Simulation summary

At the Ziman's formula (on r2SCAN's electron-phonon coupling, with PBEsol's spin-orbit correction) level, tetragonal Ir2MgSc3 in No. 123 shows a phonon-limited temperature coefficient of resistivity α (300 K) of 0.369 % per K. According to Ziman's formula (on r2SCAN's electron-phonon coupling, with PBEsol's spin-orbit correction), hexagonal N3SnY4 in No. 194 has a phonon-limited temperature coefficient of resistivity α (300 K) of 0.370 % per K. According to Ziman's formula (on r2SCAN's electron-phonon coupling, with PBEsol's spin-orbit correction), trigonal Hf2N3Y in No. 164 has a phonon-limited temperature coefficient of resistivity α (300 K) of 0.434 % per K. At the Ziman's formula (on r2SCAN's electron-phonon coupling, with PBEsol's spin-orbit correction) level, cubic BaGePt in No. 198 shows a phonon-limited temperature coefficient of resistivity α (300 K) of 0.351 % per K. According to Ziman's formula (on r2SCAN's electron-phonon coupling, with PBEsol's spin-orbit correction), inverse perovskite Ca3NTl has a phonon-limited temperature coefficient of resistivity α (300 K) of 0.359 % per K. According to Ziman's formula (on r2SCAN's electron-phonon coupling, with PBEsol's spin-orbit correction), hexagonal Hf6NiSb2 in No. 189 has a phonon-limited temperature coefficient of resistivity α (300 K) of 0.351 % per K. At the Ziman's formula (on r2SCAN's electron-phonon coupling, with PBEsol's spin-orbit correction) level, CsCl-type HfOs shows a phonon-limited temperature coefficient of resistivity α (300 K) of 0.363 % per K. According to Ziman's formula (on r2SCAN's electron-phonon coupling, with PBEsol's spin-orbit correction), trigonal Os2Ti3Zn in No. 164 (spin-orbit: if heavy) has a phonon-limited temperature coefficient of resistivity α (300 K) of 0.389 % per K. According to Ziman's formula (on r2SCAN's electron-phonon coupling, with PBEsol's spin-orbit correction), orthorhombic GaGe3HfSc in No. 38 has a phonon-limited temperature coefficient of resistivity α (300 K) of 0.361 % per K. According to Ziman's formula (on r2SCAN's electron-phonon coupling, with PBEsol's spin-orbit correction), tetragonal AlTc3W2 in No. 123 has a phonon-limited temperature coefficient of resistivity α (300 K) of 0.378 % per K. According to Ziman's formula (on r2SCAN's electron-phonon coupling, with PBEsol's spin-orbit correction), Sc3SnO in P4/mbm has a phonon-limited temperature coefficient of resistivity α (300 K) of 0.383 % per K. At the Ziman's formula (on r2SCAN's electron-phonon coupling, with PBEsol's spin-orbit correction) level, cubic GeSc4Te3 in No. 221 (spin-orbit: if heavy) shows a phonon-limited temperature coefficient of resistivity α (300 K) of 0.359 % per K. According to Ziman's formula (on r2SCAN's electron-phonon coupling, with PBEsol's spin-orbit correction), orthorhombic CTaV2 in No. 63 has a phonon-limited temperature coefficient of resistivity α (300 K) of 0.428 % per K. According to Ziman's formula (on r2SCAN's electron-phonon coupling, with PBEsol's spin-orbit correction), tetragonal Ge3Pt7Sr2Zr in No. 119 has a phonon-limited temperature coefficient of resistivity α (300 K) of 0.351 % per K. According to Ziman's formula (on r2SCAN's electron-phonon coupling, with PBEsol's spin-orbit correction), orthorhombic HfSiW in No. 62 has a phonon-limited temperature coefficient of resistivity α (300 K) of 0.373 % per K.